First-principles data

non-crystalline SiO2-Ta2O5-HfO2 (34.9 mol% HfO2 and 20.5 mol% Ta2O5, balance SiO2) by r2SCAN+rVV10 (remark: a learned potential made the glass) → specific heat capacity in the harmonic approximation at 100 K 0.145 J g⁻¹ K⁻¹, specific heat capacity in the harmonic approximation at 150 K 0.213 J g⁻¹ K⁻¹, specific heat capacity in the harmonic approximation at 200 K 0.268 J g⁻¹ K⁻¹, specific heat capacity in the harmonic approximation at 250 K 0.311 J g⁻¹ K⁻¹, specific heat capacity in the harmonic approximation at 300 K 0.345 J g⁻¹ K⁻¹, specific heat capacity in the harmonic approximation at 400 K 0.392 J g⁻¹ K⁻¹
non-crystalline Al0.56Lu0.33Si0.11OxNy (N/(N+O) = 0.5) by r2SCAN+rVV10 (remark: a learned potential made the glass) → specific heat capacity in the harmonic approximation at 100 K 0.144 J g⁻¹ K⁻¹, specific heat capacity in the harmonic approximation at 150 K 0.226 J g⁻¹ K⁻¹, specific heat capacity in the harmonic approximation at 200 K 0.298 J g⁻¹ K⁻¹, specific heat capacity in the harmonic approximation at 250 K 0.357 J g⁻¹ K⁻¹, specific heat capacity in the harmonic approximation at 300 K 0.403 J g⁻¹ K⁻¹, specific heat capacity in the harmonic approximation at 400 K 0.465 J g⁻¹ K⁻¹